First-principles data

Q: What does DFT (LDA) give for Ba2SnPbO6 (P4/mmm) (1 + 1 superlattice) (remark: doubtful: it includes the strain energy of another functional's geometry)?
A: The formation energy per atom is -2.4 eV/atom.

Task: estimate the DFT-PBEsol result for B19 TiAu (Pmma).
Answer: formation energy per atom -0.4 eV/atom

Q: What does MACE-MPA-0 (machine-learned potential) give for Ta2NiRh (Pmm2) (3 + 3 superlattice)?
A: The formation energy per atom is -0.3 eV/atom.

Task: estimate the r2SCAN+SOC result for Pd3Ag2Sb (Cmmm) (remark: doubtful: it includes the strain energy of another functional's geometry).
Answer: formation energy per atom -0.2 eV/atom